First-principles data

orthorhombic CoNi$_{5}$Si$_{6}$ (space group Pmm2), neutral silicon on the nickel site (site 2 of 5), 48-atom cell, from the pure elements by r²SCAN-L (remark: doubtful: it includes the strain energy of another functional's geometry) => formation energy 3.5 eV